Simulation summary

Ir_4/O-TiN(111) (full O layer on the next N sites), no chemical reaction with the support
functional: r2SCAN+rVV10
remark: this method missed its lab check; an idealized termination; the flat form isn't level
energy of the heaped or upright form less the flat-lying form: -0.78 eV

a 2-atom Co cluster on monolayer 1T-PtSe2, unreacted with the surface
functional: rev-vdW-DF2
remark: the same calculation in r2SCAN+rVV10 missed its lab check; rests on an intact structure that is metastable against reacting with the surface
energy of the heaped or upright form less the flat-lying form: 0.45 eV